DFT results

r2SCAN+D3(BJ)-ATM gives rhombohedral Ga3BP4 [R3m, #160] a theoretical band gap of 1.0 eV. hybrid DFT (HSE06) predicts that Ga3P2As [P3m1] (+3% biaxial strain in the (0001) plane, other dimensions held) has a theoretical band gap of 1.6 eV. r2SCAN+D3(BJ)-ATM predicts that cubic BaSrInAsO6 [F-43m, #216] has a theoretical band gap of 1.0 eV. DFT-PBEsol gives monoclinic ordered Mg0.75Zn0.25Se [Cm, #8] a theoretical band gap of 2.0 eV. r2SCAN-L predicts that tetragonal WNiCu2 [P4mm, #99] has a theoretical band gap of 0.0 eV. r2SCAN+SOC gives tetragonal YHfInAl [P4mm, #99] a theoretical band gap of 0.0 eV. DSH predicts that monoclinic K2AcLaSe4 [P2/m, #10] has a theoretical band gap of 3.9 eV. hybrid DFT (HSE06) predicts that ZnMn4S2Te3 [R3m] (on the lattice of ZnCd4S2Te3) has a theoretical band gap of 1.0 eV. PBE0+SOC gives trigonal cadmium telluride (CdTe) [P3m1, #156] a theoretical band gap of 1.9 eV. In experiments on CdTe (F-43m), the band gap is 1.47 eV (direct). BEEF-vdW predicts that tetragonal TiMo5Si4 [P4/mmm, #123] has a theoretical band gap of 0.0 eV. HSE12 predicts that CaY2TiO6 [R3] has a theoretical band gap of 5.9 eV. QSGW predicts that zinc-blende CdS [F-43m] (+1.5% uniaxial strain along [111], other dimensions held) has a theoretical band gap of 2.6 eV. In the lab, unstrained CdS (zincblende, F-43m) shows a band gap of 2.53 eV (300 K, direct). OFR2 gives tetragonal YTiSi [P4/nmm, #129] a theoretical band gap of 0.0 eV. rMS-RPBEl predicts that tetragonal TaNi2B2 [I4/mmm, #139] has a theoretical band gap of 0.0 eV. WC gives monoclinic Ge3SSe2 [C2/c, #15] a theoretical band gap of 0.0 eV. hybrid DFT (HSE06) gives rhombohedral BeCd2ZnTe4 [R3m, #160] (+2% equibiaxial strain in (0001)) a theoretical band gap of 1.9 eV. TPSSh predicts that orthorhombic La2SeO5 [Aem2, #39] (under 8 GPa) has a theoretical band gap of 3.9 eV. HSE06+D3 predicts that orthorhombic carbon disulfide (CS2) [Cmce, #64] (under 1.5 GPa) has a theoretical band gap of 3.7 eV. hybrid DFT (HSE06) predicts that hexagonal Mo3Co2Ni [P-6m2, #187] has a theoretical band gap of 0.0 eV. DFT (LDA) gives KLaO2 [R-3m] (at 2.5 GPa) a theoretical band gap of 3.4 eV. hybrid DFT (HSE06) predicts that rhombohedral Li3MoSe3F3 [R3, #146] has a theoretical band gap of 0.4 eV. DD-RSH-CAM gives rhombohedral NaScBi2O6 [R3, #146] a theoretical band gap of 2.3 eV. hybrid DFT (HSE06) gives monoclinic CsGaS2 [C2, #5] (at the lattice parameters of CsGaSe2) a theoretical band gap of 3.8 eV. hybrid DFT (HSE06) gives BSb [P42/mnm] a theoretical band gap of 1.1 eV.